Formula & Symmetry & Case & Method & Remark & Result \\
\hline
GaAs (gallium arsenide) & - & Ga–Ga defect pair (Ga$_\text{As}$–Ga$_\text{As}$), defect charge 0, total spin 1, approximate point group Cs & HSE06 & the ground state is unsure & net unpaired spin on all arsenic atoms combined 0.73 electrons; net unpaired spin on all gallium atoms combined 1.27 electrons \\
wurtzite GaN & P63mc & As on N's site next to Mn on Ga's site, charge +1, spin 3/2, about Cs symmetry & HSE06 & - & net unpaired spin on all arsenic atoms combined -0.20 electrons; net unpaired spin on all gallium atoms combined 0.07 electrons; net unpaired spin on all manganese atoms combined 3.24 electrons; net unpaired spin on all nitrogen atoms combined -0.11 electrons \\
tetragonal germania & - & As–As defect pair (As$_\text{Ge}$–As$_\text{Ge}$), q = +1, S = 1/2, approximately C_2v symmetry & r2SCAN on HSE06 geometries & this charge is never the stable one & net unpaired spin on all arsenic atoms combined 0.29 electrons; net unpaired spin on all germanium atoms combined 0.10 electrons; net unpaired spin on all oxygen atoms combined 0.62 electrons \\